## BiIn₂LaTe₆ (space group Cm)
r²SCAN+D3(BJ) results
direction-averaged hole mass m_h (harmonic mean): 0.373 m0